{"formula": "orthorhombic La3BiO7 (lanthanum bismuth oxide)", "sg": "Cmcm, #63", "xc": "r²SCAN", "ρ_calc [g cm⁻³]": 7.09, "E_hull (compound itself excluded from the hull) [meV atom⁻¹]": 10, "cohesive energy [eV/atom]": 6.01}
{"formula": "triclinic CuTiO3 (copper titanium oxide)", "sg": "P-1, #2", "xc": "r2SCAN+U with the gap of HSE06, with independent particles", "193 nm k value of the film": 1.26, "film n at 193 nm": 2.19}
{"formula": "triclinic B2P2O7F2", "sg": "P-1, #2", "xc": "r²SCAN", "shear modulus G [GPa]": 33, "Young's modulus [GPa]": 76}
{"formula": "SbAsTe3", "sg": "C2/m", "xc": "r2SCAN+rVV10", "bulk modulus B [GPa]": 25}
{"formula": "tetragonal W4Re8Al8Si15Bi4Sb", "sg": "I4/mmm, #139", "xc": "r²SCAN", "magnetic moment per atom [μ_B/atom]": 0.0}
{"formula": "(130)-oriented orthorhombic MgLi3GeP3 surface", "sg": "C222_1, #20", "xc": "r²SCAN", "specific surface energy [J m-2]": 0.5}
{"formula": "tetragonal SmBiTe (samarium bismuth telluride)", "sg": "P4/nmm, #129", "xc": "r²SCAN", "ρ_calc [g cm⁻³]": 8.72, "E_hull (compound itself excluded from the hull) [meV atom⁻¹]": -46, "total DOS at the Fermi energy [per eV per atom]": 0.14}
{"formula": "rhombohedral Sn6Ge7Te10S3", "sg": "R3, #146", "case": "temperature: 300, bands: hse06, carriers: holes, doping: 19", "xc": "strained cells' levels (r2SCAN, without spin-orbit coupling)", "hole deformation potential Ξh [eV]": 3.8}
{"formula": "orthorhombic MnGeO4", "sg": "Pmn2_1, #31", "xc": "r²SCAN", "remark": "without scattering by spins", "directionally averaged lattice thermal conductivity κl at 300 K for a monoisotopic composition (Peierls–Boltzmann equation, r2SCAN) [W/m·K]": 38.53}
{"formula": "orthorhombic Na2W2O7 (sodium tungsten oxide)", "sg": "Pnma, #62", "xc": "a symmetry test for piezoelectricity", "maximum piezoelectric energy-harvesting FOM (e31,f)²/(ε_0ε_r) [GPa]": 0.0, "hydrostatic piezoelectric coefficient dh [pC/N]": 0.0, "highest piezoelectric charge constant in shear [pC/N]": 0.0, "maximum thickness-shear electromechanical coupling coefficient k² [%]": 0.0}
{"formula": "stannite ZnCu2SiTe4", "case": "temperature: 900, bands: hse06, carriers: electrons, doping: 19", "xc": "AMSET without the carriers' screening of phonons (r2SCAN's bands fitted to HSE06's, with spin-orbit coupling)", "inverse electron lifetime due to polar phonons in the impurity-free crystal at 900 K [per ps]": 41.2, "Seebeck coefficient calculated with AMSET at 900 K and an electron concentration of 10¹⁹ cm⁻³ [μV K⁻¹]": -330}
{"formula": "orthorhombic TlCu2NbS4 (thallium copper niobium sulfide)", "sg": "Ama2, #40", "xc": "HSE06", "theoretical VBM–CBM gap [eV]": 2.6}